| formula | system | method | remark | E_B(Al 2p3/2) (adsorbate-free surface E_vac = 0, calibrated to one experimental line) [eV] |
|---|---|---|---|---|
| pristine AlN(10-10) | surface Al atom (bonded to 3 N, and to C of the adsorbate; 0.1 Å above the adsorbate-free surface's top heavy atom) beside intact adsorbed AlEt3, coverage 1.08 per nm² | PBEsol ΔSCF on r2SCAN+rVV10 geometries | its lab check passed, but had no case like this; partly dissociated, with a bond stretched by over 18%; its calibration, in a metal, may not carry over; at best metastable, as a reacted form is lower | 78.02 |